Calculated properties

the elementary step HCHO* → CH$_{2}$* + O* on PF$_{3}$-covered Ru(0001) with 2.9 preadsorbed PF$_{3}$ per nm² (A = 1.02 nm²) was studied in harmonic transition-state theory on RPBE//rev-vdW-DF2, where its log10 of the forward rate constant in s⁻¹ (200 °C) equals 4.1, its log10 of the forward rate constant in s⁻¹ (300 °C) equals 5.7, its log10 of the forward rate constant in s⁻¹ (400 °C) equals 6.9 and its log10 of the backward rate constant in s⁻¹ (300 °C, per site at unit coverages) equals -2.5.
Within harmonic transition-state theory on rev-vdW-DF2, the elementary step CH$_{3}$CH$_{2}$OH* → CH$_{3}$CHOH* + H* on N(CH$_{3}$)$_{2}$-covered Mo(110) with 4.5 preadsorbed N(CH$_{3}$)$_{2}$ per nm² (A = 1.12 nm²) (remark: this method missed its lab check on clean surfaces' barriers; the layer rearranges into a higher form than its reference, and a lower one may exist) is found to have a log10 of the forward rate constant in s⁻¹ (200 °C) of 5.1, a log10 of the forward rate constant in s⁻¹ (300 °C) of 6.2, a log10 of the forward rate constant in s⁻¹ (400 °C) of 6.9, a log10 of the backward rate constant in s⁻¹ (300 °C, per site at unit coverages) of 5.4 and a log10 of the reaction probability per collision from the gas (300 °C, if the layer doesn't block it) of -7.1.
Within harmonic transition-state theory on rev-vdW-DF2, CHCHCCHO(ads) → CHCHCCO(ads) + H(ads) on the Rh(100) surface (remark: this method missed its lab check on barriers) is found to have a log10 of the forward rate constant in s⁻¹ (200 °C) of 6.9, a log10 of the forward rate constant in s⁻¹ (300 °C) of 8.1, a log10 of the forward rate constant in s⁻¹ (400 °C) of 8.9 and a log10 of the backward rate constant in s⁻¹ (300 °C, per site at unit coverages) of 7.2.
Within harmonic transition-state theory on RPBE//rev-vdW-DF2, the elementary step Nb(CH$_{3}$)$_{3}$Cl$_{2}$* → Nb(CH$_{3}$)$_{3}$Cl* + Cl* on NbSi$_{2}$(10-12) (Si termination) with CH$_{3}$ pre-adsorbed at 6.5 per nm² (A = 1.53 nm²) (remark: the surface itself rearranges; the barrier may be far too high, as the path may not begin at the reactant's lowest pose; the layer rearranges into a higher form than its reference, and a lower one may exist; may include a further rebuilding of the surface; no saddle was found on the path; may be too fast, as any rise to the separated fragments isn't counted; the reactant is unbound in this method, so this means little) is found to have a log10 of the forward rate constant in s⁻¹ (200 °C) of -33.0, a log10 of the forward rate constant in s⁻¹ (300 °C) of -25.6 and a log10 of the forward rate constant in s⁻¹ (400 °C) of -20.4.
AlCl$_{2}$* → AlCl* + Cl* on Al/Ru-terminated RuAl(110) was studied in harmonic transition-state theory on optB88-vdW//rev-vdW-DF2 (remark: the same calculation in rev-vdW-DF2 missed its lab check on barriers), where its log10 of the forward rate constant in s⁻¹ (200 °C) equals 11.0, its log10 of the forward rate constant in s⁻¹ (300 °C) equals 11.2, its log10 of the forward rate constant in s⁻¹ (400 °C) equals 11.4 and its log10 of the backward rate constant in s⁻¹ (300 °C, per site at unit coverages) equals 10.4.
Within harmonic transition-state theory on r²SCAN+rVV10//rev-vdW-DF2, the reaction Pt(CH3)2(Cp)* → Pt(CH3)(Cp)* + CH3* on Si-terminated PtSi(011) (axes b < a < c) (remark: the same calculation in rev-vdW-DF2 missed its lab check on barriers) is found to have a log10 of the forward rate constant in s⁻¹ (200 °C) of 7.6, a log10 of the forward rate constant in s⁻¹ (300 °C) of 8.5 and a log10 of the forward rate constant in s⁻¹ (400 °C) of 9.1.
Within harmonic transition-state theory on r²SCAN+rVV10//rev-vdW-DF2, the reaction cyclo[CCHCHCHCHCH]* → cyclo[CCCHCHCHCH]* + H* on Si/Ti-terminated C54-TiSi2(131) (axes a < b < c) (remark: the same calculation in rev-vdW-DF2 missed its lab check on barriers) is found to have a log10 of the forward rate constant in s⁻¹ (200 °C) of 5.1, a log10 of the forward rate constant in s⁻¹ (300 °C) of 6.5, a log10 of the forward rate constant in s⁻¹ (400 °C) of 7.5 and a log10 of the backward rate constant in s⁻¹ (300 °C, per site at unit coverages) of 7.0.
Within harmonic transition-state theory on rev-vdW-DF2, CCHCHCHCHC* + O* -> CCHCHCHCC* + OH* on Ir (100) (remark: this method missed its lab check on barriers) is found to have a log10 of the forward rate constant in s⁻¹ (200 °C, per site at unit coverages) of 0.6, a log10 of the forward rate constant in s⁻¹ (300 °C, per site at unit coverages) of 3.0, a log10 of the forward rate constant in s⁻¹ (400 °C, per site at unit coverages) of 4.6 and a log10 of the backward rate constant in s⁻¹ (300 °C, per site at unit coverages) of -0.1.
Within harmonic transition-state theory on rev-vdW-DF2, the reaction SiH3N(CH3)2* → N(CH3)2* + SiH3* on Si-terminated MnP-type RhSi(011) (axes b < a < c) precovered with 10.1 F per nm² (A = 1.58 nm²) (remark: this method missed its lab check on clean surfaces' barriers; the surface itself rearranges; the layer rearranges into a lower form than its reference; it may split as it lands; the layer has a lower arrangement that the search missed; the barrier may be far too high, as the path may not begin at the reactant's lowest pose; counts from the reactant's rearranged layer; the top may be too high, as its layer is in a higher form than the reactant's; may include a further rebuilding of the surface; only an estimate, as no saddle converged; may be too fast, as any rise to the separated fragments isn't counted; further bonds break past the saddle) is found to have a log10 of the forward rate constant in s⁻¹ (200 °C) of 8.5, a log10 of the forward rate constant in s⁻¹ (300 °C) of 9.0 and a log10 of the forward rate constant in s⁻¹ (400 °C) of 9.4.
bond scission in MoI$_{3}$* yielding MoI$_{2}$* + I* on hexagonal MoSi$_{2}$(10-11) terminated by Si atoms was studied in harmonic transition-state theory on r²SCAN+rVV10//rev-vdW-DF2 (remark: the same calculation in rev-vdW-DF2 missed its lab check on barriers; the surface itself rearranges; no saddle, as the path falls straight to the products), where its log10 of the forward rate constant in s⁻¹ (200 °C) equals 11.0, its log10 of the forward rate constant in s⁻¹ (300 °C) equals 11.3, its log10 of the forward rate constant in s⁻¹ (400 °C) equals 11.4 and its log10 of the backward rate constant in s⁻¹ (300 °C, per site at unit coverages) equals 7.2.
the reaction Ta((CH3)3CN)(N(CH3)2)3(NH3)* → Ta((CH3)3CN)(N(CH3)2)3* + NH3* on N-terminated ε-TaN(10-11) was studied in harmonic transition-state theory on r²SCAN+rVV10//rev-vdW-DF2 (remark: the same calculation in rev-vdW-DF2 missed its lab check on barriers; a pose with a barely broken bond is lower), where its log10 of the forward rate constant in s⁻¹ (200 °C) equals 10.2, its log10 of the forward rate constant in s⁻¹ (300 °C) equals 10.8 and its log10 of the forward rate constant in s⁻¹ (400 °C) equals 11.2.
Within harmonic transition-state theory on rev-vdW-DF2, the reaction Hf(CH3)2Cp2* → Hf(CH3)Cp2* + CH3* on Hf/N-terminated HfN(100) (remark: this method missed its lab check on barriers; an adsorbed state has a lower form, perhaps behind a barrier) is found to have a log10 of the forward rate constant in s⁻¹ (200 °C) of 4.5, a log10 of the forward rate constant in s⁻¹ (300 °C) of 5.8 and a log10 of the forward rate constant in s⁻¹ (400 °C) of 6.7.